First-principles data

Task: estimate the DFT-PBEsol result for a Mn_Si center in β-silicon nitride (q = -2, 5 unpaired spins) (remark: its small supercell probably lowers the symmetry).
Answer: nearest-neighbor Mn–N distance (2 N atoms) 1.95 Å, spring constant along the Mn–N axis for each of the 2 nearest N atoms 10.6 eV/Å², distance from Mn to each of its 3rd to 4th closest N neighbors 1.96 Å and Mn–N bond-stretching force constant k (3rd–4th closest N atoms) 9.5 eV/Å²

Q: What does DFT-HSE06 give for Mn on Al's site in wurtzite AlN (space group P63mc) (charge -1, 5 unpaired electrons)?
A: The nearest-neighbor Mn–N distance (3 N atoms) is 2.05 Å, the spring constant along the Mn–N axis for each of the 3 nearest N atoms is 7.2 eV/Å², the Mn–N distance (4th nearest N atom) is 2.07 Å and the k_stretch(Mn–N) for the 4th nearest N is 5.8 eV/Å².